Simulation summary

## ordered Sc0.5In0.5N [Pna21]
LDA results
formation energy per atom: -1.07 eV/atom

## W6RhPt [P4/mmm], +2% biaxial strain in the (001) plane
r2SCAN results
lattice parameter along the a axis: 4.039 angstrom
c-axis lattice parameter: 7.694 angstrom
density: 18.53 g/cm³
average nearest-neighbor distance: 2.783 angstrom
smallest first-neighbour distance of tungsten: 2.776 angstrom
largest W–ligand distance in the first coordination shell: 2.856 angstrom

## intermetallic Ta3Co8Al [C2/m], at 4.5 GPa
PBE results
cell volume per atom: 12.1 Å³ per atom

## ordered Fe2As0.5P0.5 [P21/m], without spin polarization
r2SCAN results
DOS within ~0.4 eV of EF: 1.329 states/eV per atom